First-principles data

Within transition-state theory on optB88-vdW//r2SCAN+rVV10, the reaction MoCl5 → MoCl4* + Cl* at a full inhibitor layer of benzotriazole (bound by benzotriazole + OH* → C6H4N3* + H2O; 3.6 per nm²) on amorphous Al2O3 with 7.2 OH per nm² (1.11 nm² cell, gas at 10 Pa) (remark: not checked against measurements; a structure isn't fully relaxed; from a constrained structure, not a true saddle; one patch of a glass that a learned potential made; the final products' energy is unknown; the slab has a lower form; the top may be a constrained point on the way into the layer; with estimated vibrations) is found to have a log10 of net reaction events per site per second at 250 °C, disregarding competing reactions of -30.5, a log10 of net reaction events per site per second at 400 °C, disregarding competing reactions of -24.3 and a log10 of net reaction events per site per second at 550 °C, disregarding competing reactions of -20.3.

Within HSE06 on r2SCAN geometries, a Ga atom (bonded to 4 O; to 5 O without the defect; 2.20 Å from the defect) at an O vacancy holding one H (charge +1; as H on metal; the missing O was bonded to 3 Ga; nearest metals Ga at 1.7 Å, Ga at 1.8 Å, Ga at 2.2 Å, Ga at 3.5 Å and Ga at 3.5 Å) in a-Ga-Zn-O (cation ratio Ga:Zn = 5:1) (remark: such values missed their lab check; a learned potential made the glass) is found to have a ⁷¹Ga C_Q of 25.5 MHz.

Within ωB97M-V/SMD//B3LYP-D4, the aqueous oxidation of the Ge-H bond of Ge(GeH3)2F-H (a cluster model of germanium) by HO2⁻ (3 further explicit waters, etchant at 1 mol/L, multistep oxidation) (remark: this method missed its lab check; no saddle was found, so a constrained structure stands in for it) is found to have an E_el(TS1, Ge-O formation) − E_el(separated reactants) of -35.1 kJ mol⁻¹.

Al(CH3)2Cp adsorbed on Al/Ni-terminated NiAl(110) was studied in rev-vdW-DF2 (remark: this method missed its lab check), where its formation energy (against Al(CH3)2Cp(g)) equals -1.26 eV and its formation energy relative to Al(s), CH₄(g) and H₂(g) equals 5.78 eV.

the Al adatom on Al/Y-terminated C15 Al2Y(110) (without reconstruction, thermodynamically most stable termination) was studied in PBEsol (remark: not checked against measurements; this ideal face wouldn't be stable in equilibrium), where its effective formation energy, measured from the perfectly stoichiometric bulk crystal at 300 °C equals 0.04 eV.

the SiH₄/W(110) adsorption system was studied in r2SCAN+rVV10//rev-vdW-DF2 (remark: the same calculation in rev-vdW-DF2 missed its lab check on binding energies), where its adsorption Gibbs free energy ΔG_ads(T, p) at T = 200 °C and p = 10 Pa, harmonic approximation equals -2.05 eV, its adsorption Gibbs free energy ΔG_ads(T, p) at T = 300 °C and p = 10 Pa, harmonic approximation equals -1.81 eV and its adsorption Gibbs free energy ΔG_ads(T, p) at T = 400 °C and p = 10 Pa, harmonic approximation equals -1.57 eV.

Within HSE06-D3(BJ)//r2SCAN+rVV10 with a ωB97M-V cluster correction, the reaction O-SiH2(NEt2)* + NH2 → O-SiH(NEt2)* + NH3 (hydrogen abstraction by a radical; following O-H* + SiH2(NEt2)2 → O-SiH2(NEt2)* + HNEt2; the grafted Si is bonded to one O of the surface) on (101)-oriented alpha-cristobalite SiO₂ with a silanol number of 4.9 OH/nm2 (all single silanols) (in-plane supercell area of 1.63 nm²) (remark: not checked against measurements; no other adsorption site was searched) is found to have an initial-state adsorption energy ΔE_ads (negative if energetically favourable) of -0.38 eV.

Within r2SCAN+rVV10, one Ne atom on suspended graphene with a hexagonal hexavacancy whose 6 edge carbons are substituted with O (at the top of the permeation barrier) (remark: within the noise) is found to have a 2nd highest harmonic vibrational frequency of the guest (sheet fixed) of 96 cm-1 and an imag. freq. along the path (fixed sheet) of 34 cm-1.

Within ωB97M-V//ωB97X-D3(BJ), the gas-phase dissociation GaMe(NHtBu)⁻ → GaMe + NHtBu⁻ (remark: not checked against measurements) is found to have a ΔE_diss(0 K) of 2.32 eV.

Aluminum-site molybdenum in AlSb was studied in r2SCAN+rVV10, where its Mo–Sb nearest-neighbour bond length for charge +1 equals 2.69 angstrom, its magnitude of the Mo displacement from its lattice site for defect charge +1 equals 0.12 angstrom, its Mo–Sb nearest-neighbour bond length for charge 0 equals 2.70 angstrom, its magnitude of the Mo displacement from its lattice site for defect charge 0 equals 0.07 angstrom, its Mo–Al nearest-neighbour bond length for charge -2 equals 2.64 angstrom and its magnitude of the Mo displacement from its lattice site for defect charge -2 equals 2.54 angstrom.

an isolated neutral F–In atom pair (putative electronic ground state) was studied in scalar-relativistic r2SCAN, where its highest occupied one-electron energy level at an internuclear separation of 0.2 Å equals -6.03 eV, its highest occupied one-electron energy level at an internuclear separation of 0.25 Å equals -5.71 eV, its highest occupied one-electron energy level at an internuclear separation of 0.3 Å equals -5.62 eV, its highest occupied one-electron energy level at an internuclear separation of 0.35 Å equals -5.36 eV, its highest occupied one-electron energy level at an internuclear separation of 0.4 Å equals -4.55 eV and its highest occupied one-electron energy level at an internuclear separation of 0.45 Å equals -4.31 eV.

Within detailed balance with unit sticking on r2SCAN+rVV10//rev-vdW-DF2, MoF₆ adsorbed on the Si-terminated Mo₃Si(110) surface (remark: the same calculation in rev-vdW-DF2 missed its lab check on binding energies) is found to have a common logarithm of the desorption rate coefficient k_des in s⁻¹ at 200 °C of -11.7, a common logarithm of the desorption rate coefficient k_des in s⁻¹ at 300 °C of -7.0 and a common logarithm of the desorption rate coefficient k_des in s⁻¹ at 400 °C of -3.8.

the decomposition of chemisorbed or physisorbed CH₂NH₂ to surface-bound CH₂NH and H on Hf/N-terminated HfN(100) was studied in optB88-vdW//rev-vdW-DF2 (remark: not checked against measurements; the program warned about an electronic state), where its ΔE of reaction with adsorbates at infinite separation equals -0.21 eV.

Within r2SCAN+rVV10, one chromium atom on an unsupported, defect-free monolayer of 1H-MoS₂ (at its landing site) is found to have a Bader charge on the Cr atom of 0.75 e, a Hirshfeld magnetic moment of Cr of 4.59 Bohr magnetons, a total magnetic moment of 6 Bohr magnetons, a shortest Cr–S interatomic distance of 2.41 angstrom and a shortest Cr–Mo interatomic distance of 3.09 angstrom.

O absorbed interstitially just under the Si-terminated CoSi₂(111) surface (O in its lowest-energy position at depths up to 2.58 Å, 2.0 atoms nm⁻²) was studied in rev-vdW-DF2, where its vertical offset of O above the highest atoms of the clean substrate equals -2.40 angstrom, its distance between O and the closest Si atom equals 1.68 angstrom, its distance between O and the closest Co atom equals 1.88 angstrom and its O Bader charge equals -1.54 e.

Within scalar-relativistic ωB97M-V, an isolated neutral S–As atom pair (pair energy minus the sum of the isolated-atom energies, lowest state found) (remark: not checked against measurements) is found to have an interaction potential at an internuclear distance of 1.8 Å of -3.099 eV and an interaction potential at an internuclear distance of 2 Å of -3.924 eV.